Relaxed structures from a DFT study of Pt on Si's site next to interstitial Li in Si (Fd-3m)

They can include metastable forms and reference structures, such as a clean host or a free molecule. Learned potentials proposed many of the starting structures, and made any amorphous part.

A periodic cell (LiPtSi215, charge -1, net moment 2 μB), relaxed in HSE06:
217
Lattice="16.3327 0 0 0 0 16.3327 0 -16.3327 0" pbc="T T T"
Si 0.68 -15.652 0.681
Si 6.131 -15.654 0.67
Si 11.561 -15.657 0.681
Si 3.474 -12.954 0.709
Si 8.84 -12.929 0.677
Si 14.284 -12.937 0.685
Si 6.104 -10.218 0.659
Si 11.563 -10.209 0.679
Si 3.372 -7.51 0.674
Si 8.837 -7.494 0.669
Si 14.278 -7.475 0.68
Si 0.679 -4.769 0.682
Si 6.108 -4.79 0.662
Si 11.562 -4.762 0.678
Si 3.402 -2.048 0.676
Si 8.84 -2.048 0.675
Si 14.29 -2.044 0.682
Si 0.586 -10.148 0.775
Si 10.201 -14.291 2.038
Si 15.649 -14.296 2.044
Si 7.479 -11.56 2.031
Si 12.921 -11.571 2.044
Si 4.76 -8.848 2.027
Si 10.201 -8.846 2.037
Si 2.046 -6.124 2.044
Si 7.48 -6.13 2.034
Si 12.921 -6.119 2.043
Si 4.763 -3.415 2.032
Si 10.203 -3.402 2.039
Si 15.652 -3.406 2.041
Si 2.041 -0.686 2.039
Si 7.484 -0.684 2.037
Si 12.927 -0.682 2.041
Si 4.785 -14.325 2.076
Si 2.034 -11.573 2.055
Si 15.576 -8.817 2.117
Si 3.396 -15.667 3.415
Si 8.844 -15.655 3.4
Si 14.288 -15.655 3.406
Si 0.676 -12.937 3.409
Si 6.133 -12.924 3.406
Si 11.562 -12.934 3.403
Si 3.405 -10.203 3.4
Si 8.844 -10.21 3.4
Si 14.253 -10.216 3.44
Si 0.681 -7.475 3.415
Si 6.118 -7.491 3.395
Si 11.563 -7.487 3.401
Si 3.398 -4.76 3.407
Si 8.841 -4.766 3.396
Si 14.29 -4.764 3.404
Si 0.679 -2.044 3.404
Si 6.121 -2.048 3.393
Si 11.566 -2.044 3.402
Si 2.04 -14.296 4.771
Si 7.487 -14.293 4.764
Si 12.928 -14.291 4.765
Si 4.761 -11.57 4.764
Si 10.205 -11.568 4.763
Si 15.65 -11.571 4.772
Si 2.041 -8.848 4.766
Si 7.483 -8.847 4.759
Si 12.912 -8.843 4.782
Si 4.763 -6.125 4.76
Si 10.204 -6.123 4.76
Si 15.651 -6.119 4.773
Si 2.042 -3.399 4.769
Si 7.485 -3.402 4.758
Si 12.929 -3.403 4.764
Si 4.765 -0.69 4.765
Si 10.206 -0.681 4.763
Si 15.652 -0.682 4.766
Si 0.679 -15.657 6.132
Si 6.124 -15.655 6.122
Si 11.568 -15.653 6.125
Si 3.403 -12.931 6.128
Si 8.846 -12.931 6.124
Si 14.291 -12.934 6.131
Si 0.682 -10.209 6.13
Si 6.124 -10.208 6.124
Si 11.567 -10.211 6.127
Si 3.404 -7.486 6.126
Si 8.847 -7.486 6.12
Si 14.292 -7.487 6.131
Si 0.683 -4.762 6.131
Si 6.125 -4.761 6.119
Si 11.569 -4.766 6.125
Si 3.402 -2.039 6.127
Si 8.846 -2.043 6.123
Si 14.291 -2.044 6.127
Si 4.766 -14.294 7.486
Si 10.208 -14.29 7.486
Si 15.655 -14.291 7.493
Si 2.046 -11.568 7.492
Si 7.487 -11.57 7.484
Si 12.931 -11.568 7.488
Si 4.766 -8.847 7.488
Si 10.221 -8.844 7.472
Si 15.656 -8.846 7.492
Si 2.044 -6.125 7.49
Si 7.487 -6.122 7.479
Si 12.934 -6.123 7.489
Si 4.765 -3.395 7.479
Si 10.208 -3.403 7.485
Si 15.654 -3.403 7.491
Si 2.044 -0.682 7.493
Si 7.487 -0.68 7.485
Si 12.931 -0.681 7.487
Si 8.846 -15.65 8.847
Si 14.294 -15.655 8.85
Si 6.121 -12.928 8.848
Si 11.57 -12.931 8.847
Si 8.875 -10.207 8.819
Si 14.294 -10.21 8.85
Si 6.132 -7.481 8.841
Si 11.574 -7.486 8.847
Si 3.41 -4.754 8.836
Si 8.848 -4.764 8.846
Si 6.125 -2.039 8.846
Si 11.571 -2.043 8.848
Si 3.402 -15.65 8.851
Si 0.683 -12.929 8.854
Si 3.407 -10.208 8.854
Si 0.692 -7.494 8.857
Si 14.298 -4.766 8.852
Si 0.685 -2.048 8.854
Si 2.054 -14.278 10.216
Si 7.485 -14.289 10.208
Si 12.929 -14.293 10.206
Si 4.774 -11.563 10.216
Si 10.209 -11.57 10.207
Si 15.662 -11.56 10.214
Si 2.056 -8.846 10.225
Si 7.532 -8.843 10.161
Si 12.934 -8.847 10.21
Si 4.764 -6.113 10.191
Si 10.215 -6.122 10.207
Si 15.66 -6.13 10.213
Si 2.045 -3.413 10.215
Si 7.486 -3.401 10.207
Si 12.936 -3.402 10.209
Si 4.764 -0.679 10.211
Si 10.209 -0.68 10.207
Si 15.656 -0.684 10.209
Si 6.187 -10.187 11.506
Si 0.69 -15.654 11.562
Si 11.571 -15.655 11.57
Si 6.12 -15.645 11.573
Si 3.391 -12.9 11.591
Si 8.845 -12.928 11.573
Si 14.288 -12.924 11.561
Si 0.702 -10.218 11.59
Si 11.57 -10.208 11.569
Si 3.453 -7.498 11.562
Si 8.853 -7.481 11.561
Si 14.298 -7.491 11.575
Si 0.699 -4.79 11.585
Si 6.13 -4.767 11.563
Si 11.574 -4.761 11.569
Si 3.405 -2.045 11.572
Si 8.847 -2.039 11.568
Si 14.3 -2.048 11.572
Si 4.765 -14.271 12.928
Si 10.207 -14.294 12.928
Si 15.618 -14.325 12.908
Si 7.477 -11.563 12.92
Si 12.93 -11.57 12.933
Si 4.84 -8.88 12.853
Si 10.206 -8.847 12.928
Si 15.667 -8.848 12.934
Si 2.062 -6.171 12.937
Si 7.502 -6.113 12.93
Si 12.933 -6.125 12.931
Si 4.763 -3.414 12.93
Si 10.215 -3.395 12.928
Si 15.661 -3.415 12.931
Si 2.045 -0.681 12.934
Si 7.483 -0.679 12.929
Si 12.929 -0.69 12.929
Si 2.1 -11.503 12.982
Si 0.652 -12.954 14.219
Si 6.131 -7.498 14.24
Si 14.278 -15.667 14.297
Si 3.408 -15.642 14.286
Si 8.842 -15.65 14.291
Si 6.102 -12.899 14.302
Si 11.565 -12.931 14.291
Si 8.84 -10.208 14.286
Si 14.294 -10.203 14.288
Pt 3.423 -10.059 14.27
Si 0.687 -7.51 14.321
Si 11.568 -7.486 14.289
Si 3.404 -4.783 14.289
Si 8.857 -4.754 14.283
Si 14.287 -4.76 14.296
Si 0.684 -2.048 14.292
Si 6.122 -2.045 14.288
Si 11.567 -2.039 14.291
Si 7.477 -14.278 15.639
Si 10.202 -11.568 15.648
Si 4.712 -11.503 15.593
Si 7.468 -8.846 15.637
Si 4.756 -6.171 15.632
Si 10.204 -6.125 15.649
Si 15.65 -6.124 15.648
Si 2.045 -3.415 15.649
Si 7.478 -3.413 15.649
Si 4.76 -0.681 15.649
Si 10.2 -0.682 15.649
Si 2.04 -14.289 15.654
Si 12.922 -14.296 15.653
Si 15.638 -11.573 15.659
Li 2.033 -11.53 15.66
Si 1.991 -8.898 15.702
Si 12.927 -8.848 15.653
Si 12.925 -3.4 15.651
Si 15.654 -0.686 15.653
